First-principles data

## tetragonal AgNiP [I4/mmm]
DFT (LDA) results
formation energy per atom: -0.12 eV/atom

## Ta2P3 [P-6m2]
rev-vdW-DF2 results
formation energy per atom: -0.66 eV/atom

## palmierite-type Ba3V2O8, +1.5% uniaxial deformation along [1-100], cell otherwise fixed
PET-OMAD-S (machine-learned potential) results
strain energy E_s: 1.099 meV atom⁻¹
σ (uniaxial, tension positive): 1.500 GPa

## rhombohedral SnSi3 [R-3m], +1.5% isotropic strain within the (0001) plane
DFT-r2SCAN results
computed E_g (direct): 0.380 eV

## rhombohedral Si2S3 [R-3m], keeping the Ge2S3 lattice
rev-vdW-DF2 results
remark: without LO-TO splitting
highest phonon wavenumber at q = 0 (without LO–TO splitting): 418 cm-1

## cubic RuSn [P2_13]
BEEF-vdW results
volume per atom: 17.7 Å³/atom

## Ni6BSn2 [Fm-3m]
DFT-PBEsol results
electron-phonon resistivity at 300 K: 15.8 uOhm cm

## orthorhombic Sr2ZnCdC4N8 [Amm2]
DFT-PBEsol results
formation energy per atom: -0.43 eV/atom